Calculated properties

* bare hexagonal La2O3(0001), ordered monolayer of the carboxylic acid C5H10O2 (R-COOH → RCOO* + H*, R = butyl, H* on a surface anion), 2.99 molecules per nm², 2 per cell: rev-vdW-DF2 (remark: not checked against measurements; includes a rearrangement of the surface) ΔE_rxn per molecule (vs uncoated surface + gas, negative if favourable) -2.06 eV, reaction energy per unit area relative to the uncoated surface and gas-phase molecules (negative = favorable) -6.2 eV/nm²
* amorphous phase of GeSe₂, reaction Ge-Se + NH3 → Ge-NH2 + H-Se of one molecule with one Ge-Se bond, pre-reaction complex at a representative 2.35 Å Ge–Se bond, attacked Ge coordinated by 4 Se, leaving Se by 2 Ge at 107° to that bond: r2SCAN+rVV10 (remark: a learned potential made the glass) net atomic charge on the attacked Ge (Bader) 0.98 e, Bader charge on the leaving Se atom -0.47 e, Bader charge on the N atom of the molecule -1.23 e, atoms-in-molecules (AIM) net charge of the transferred hydrogen 0.41 e
* (0001) facet of Ti₅Si₃, Si/Ti-terminated, with adsorbed SiCl, periodic surface cell of 1.44 square nanometres: optB88-vdW//rev-vdW-DF2 (remark: not checked against measurements; at best metastable in rev-vdW-DF2; lies above a mixture of thinner and denser layers in rev-vdW-DF2) average formation energy per adsorbate at a coverage of 4.2 nm⁻², relative to gas-phase SiH₄, HCl and H₂ -1.52 eV
* Ni segregant at the Ta-terminated Mo(110)/WC-type TaN(0001) coincidence interface, one solute per 1.05 nm² of interface, lattice-matched at 15:14 surface cells with a 0.4° twist, mismatch strain of 1.4% and -0.7% taken up by TaN: RPBE (remark: not checked against measurements; an idealized interface, with no sites tried inside the TaN) ΔE_seg for the most stable segregation site, bulk Mo substitutional reference (negative = attractive) -0.47 eV
* (111)-oriented BaF₂ surface, reaction BaCl* + F* + SiCl4(g) → BaCl2* + SiFCl3(g) at a top Ba atom (originally bonded to 7 F), in-plane supercell area: 1.48 nm2: rev-vdW-DF2//r2SCAN+rVV10 (remark: not checked against measurements) ΔE of ligand uptake -0.61 eV
* gas-phase dissociative electron attachment e⁻ + HfCl4(NCMe) → HfCl3(NCMe) + Cl⁻, NCMe: acetonitrile: B2GP-PLYP-D3(BJ)//ωB97X-D3(BJ) (remark: not checked against measurements) thermodynamic threshold energy at 0 K 1.14 eV
* a-InGaZnO (In:Ga:Zn = 2:1:3), Zn atom (bonded to 4 O at 1.98 to 2.06 Å), non-defective cell, melt-quench realization 3: r2SCAN (remark: such values missed their lab check; a learned potential made the glass) ⁶⁷Zn NMR quadrupolar coupling parameter C_Q -18.9 MHz, asymmetry parameter of the nuclear quadrupole interaction 0.68
* a-InGaZnO (In:Ga:Zn = 1:1:2), In atom (bonded to 6 O; 3.97 Å from the defect) at an O vacancy with one H 2.4 Å away (charge -1; as H on metal; the missing O was bonded to 1 In, 1 Ga and 2 Zn; the metals nearest to the vacant site are Zn at 1.5 Å, Zn at 1.6 Å, In at 2.0 Å, Ga at 3.0 Å and Ga at 3.6 Å): r2SCAN (remark: such values missed their lab check, which had only other elements; a learned potential made the glass; it may ionize in a larger cell; metals trap two of the electrons, and in HSE06 such forms are almost never as stable as charge +1; includes a lasting rearrangement of the glass) ¹¹⁵In NMR quadrupolar coupling parameter C_Q -250 MHz, asymmetry parameter of the nuclear quadrupole interaction 0.25
* near-interface Si dangling bond backbonded to 2 Si + 1 O, SiO₂ on Si(001), model 3, 0.7 Å into the Si from interface 2, total charge 0, reaction: Si-H + H′2 → Si-H′ + HH′: RPBE (remark: one path at one site in one model; the same calculation in HSE06 missed its lab check) activation energy of the forward reaction 1.33 eV
* CoSi2 (Fm-3m), randomly placed interstitial C atoms, 12.1 per 100 lattice sites, begun near sites of Co, with those atoms pushed between the sites instead: PBEsol (remark: the lattice partly rebuilt itself on relaxing; a cell changed shape, which a film might not allow; not fully relaxed; cells with the interstitials begun elsewhere end lower) minimum interatomic distance r_min for C-C pairs 2.64 Å, shortest C–Co distance 2.04 Å, shortest C–Si distance 1.80 Å, minimum interatomic distance r_min for Co-Co pairs 2.42 Å, shortest Co–Si distance 2.12 Å, minimum interatomic distance r_min for Si-Si pairs 2.31 Å
* hydroxylated (-111) surface of monoclinic HfO₂ with 2.3 terminal OH/nm² and 2.3 bridging OH/nm², band of the bend of OH bonded to two Hf (the highest in wavenumber of 3 such; one mode per cell) at the reacting site after the step O-H* + HfCl4 → O-HfCl3* + HCl, slab model with a cell area of 1.3 nm²: rev-vdW-DF2 (remark: such values missed their lab check in r2SCAN+rVV10; the product may have lower forms) harmonic wavenumber 1081 cm^-1
* slab model of the antipolar orthorhombic Pbca ZrO₂ (100) surface (free-standing, 6 cation layers), Miller indices referred to a 10.1 × 5.3 × 5.1 Å cell, under -3% biaxial strain, clean surfaces: r2SCAN+rVV10 (remark: the same calculation in HSE06 missed its lab check; it may have no barrier to the lower form; only metastable; the k-mesh can miss a band edge) ionisation energy from the bulk band edge (face with the higher vacuum level) 8.05 eV, bulk-based ionization potential (IP) of the surface with lower E_vac 8.02 eV